| crystal | system | theory | remark | ¹⁷O quadrupolar coupling constant C_Q [MHz] | quadrupolar asymmetry |
|---|---|---|---|---|---|
| glassy InGaZnO4 | O atom (bonded to 1 In and 3 Zn; 2.84 Å from the defect) at interstitial H (charge -1; as a hydroxyl; nearest metals Zn at 2.5 Å, Ga at 2.7 Å, Zn at 2.7 Å, In at 2.8 Å and Zn at 2.8 Å) | r2SCAN | such values missed their lab check; a learned potential made the glass; metals trap two of the electrons, and in HSE06 such forms are almost never as stable as charge +1; includes a lasting rearrangement of the glass | 1.18 | 0.51 |